Task: estimate the r2SCAN+U result for AgCrO2F2 (space group P21/m).
Answer: average net Bader charge per Ag atom 0.98 e, average net Bader charge per Cr atom 2.21 e, average net Bader charge per O atom -0.88 e and average net Bader charge per F atom -0.71 e

Task: estimate the r2SCAN+U+rVV10 result for CrSn2F6 (space group C2/c).
Answer: average net Bader charge per Cr atom 1.63 e, average net Bader charge per Sn atom 1.58 e and average net Bader charge per F atom -0.80 e

Q: What does r²SCAN give for La2ScAu3Ge4 (space group P-4m2)?
A: The average net Bader charge per La atom is 1.62 e, the average net Bader charge per Sc atom is 1.50 e, the average net Bader charge per Au atom is -1.05 e and the average net Bader charge per Ge atom is -0.39 e.

Q: What does r²SCAN give for Mg2PdGa6 (space group C2/m)?
A: The average net Bader charge per Mg atom is 1.58 e, the average net Bader charge per Pd atom is -1.32 e and the average net Bader charge per Ga atom is -0.30 e.

Task: estimate the r²SCAN result for TiCrAl6 (space group P4/mmm).
Answer: average net Bader charge per Ti atom 0.88 e, average net Bader charge per Cr atom -0.08 e and average net Bader charge per Al atom -0.13 e

Task: estimate the r²SCAN result for SrMg2InGa (space group I4mm).
Answer: average net Bader charge per Sr atom 1.36 e, average net Bader charge per Mg atom 1.34 e, average net Bader charge per In atom -1.89 e and average net Bader charge per Ga atom -2.15 e

Q: What does r2SCAN+rVV10 give for NaGa2PaI8 (space group P2/m)?
A: The average net Bader charge per Na atom is 0.87 e, the average net Bader charge per Ga atom is 0.57 e, the average net Bader charge per Pa atom is 2.12 e and the average net Bader charge per I atom is -0.52 e.

Task: estimate the r²SCAN result for FeAl (space group Cm).
Answer: average net Bader charge per Fe atom -1.05 e and average net Bader charge per Al atom 1.05 e

Task: estimate the r²SCAN result for LiPd3Ga (space group Cmcm).
Answer: average net Bader charge per Li atom 0.85 e, average net Bader charge per Pd atom -0.46 e and average net Bader charge per Ga atom 0.54 e

Task: estimate the r2SCAN+U result for tricobalt tellurate (Co3TeO6) (space group C2/c).
Answer: average net Bader charge per Co atom 1.41 e, average net Bader charge per Te atom 3.40 e and average net Bader charge per O atom -1.27 e

Task: estimate the r2SCAN+rVV10 result for Tl3MgCl5 (space group I4/mcm).
Answer: average net Bader charge per Tl atom 0.76 e, average net Bader charge per Mg atom 1.71 e and average net Bader charge per Cl atom -0.80 e

Task: estimate the r²SCAN result for LaYRh4 (space group F-43m).
Answer: average net Bader charge per La atom 1.33 e, average net Bader charge per Y atom 1.67 e and average net Bader charge per Rh atom -0.75 e

Q: What does r²SCAN give for Ba2Ni3Si5 (space group Ibam)?
A: The average net Bader charge per Ba atom is 1.25 e, the average net Bader charge per Ni atom is -0.53 e and the average net Bader charge per Si atom is -0.18 e.

Q: What does r²SCAN give for Ti3Pt3Zn2 (space group Immm)?
A: The average net Bader charge per Ti atom is 1.38 e, the average net Bader charge per Pt atom is -1.44 e and the average net Bader charge per Zn atom is 0.10 e.

Task: estimate the r2SCAN+rVV10 result for NdTeO3Br (space group P4/nmm).
Answer: average net Bader charge per Nd atom 2.20 e, average net Bader charge per Te atom 2.30 e, average net Bader charge per Br atom -0.63 e and average net Bader charge per O atom -1.29 e

Q: What does r2SCAN+rVV10 give for BaGeS3 (space group P21/c)?
A: The average net Bader charge per Ba atom is 1.54 e, the average net Bader charge per Ge atom is 1.39 e and the average net Bader charge per S atom is -0.98 e.